DFT results

Task: estimate the LAK with a full core hole on r²SCAN geometries result for an O atom (neighbours Ga at 1.86 Å (which has 5 O), Zn at 1.89 Å (5 O), Zn at 1.90 Å (4 O); 3.94 Å from the defect) at an O vacancy (charge +2; the missing O was bonded to 3 In and 1 Zn; nearest metals Zn at 2.0 Å, In at 2.2 Å, In at 2.6 Å, Zn at 2.8 Å and In at 3.2 Å) in amorphous In-Ga-Zn-O (In:Ga:Zn = 2:1:2) (broadening = 1 eV, energy calibrated to expt. ZnO peak) (remark: not checked against measurements; a learned potential made the glass).
Answer: O K-edge absorption cross section at the 1st of 6 peaks 0.99 Mb, cross section at the 2nd of 6 maxima in the O K-edge NEXAFS 0.95 Mb, peak absorption cross section σ_peak at the oxygen K edge (3rd peak out of 6) 0.58 Mb, cross section at the 4th of 6 maxima in the O K-edge XANES 0.49 Mb, cross section at the 5th of 6 maxima in the O K-edge XANES 0.51 Mb and cross section at the 6th of 6 maxima in the O K-edge XANES 0.42 Mb

Task: estimate the PBEsol result for diffusion of the interstitial O along the (111) twin boundary in MnP-type NiSi (remark: not checked against measurements).
Answer: ΔEm ([1-10]) 1.68 eV and in-plane hopping barrier perpendicular to [1-10] 1.68 eV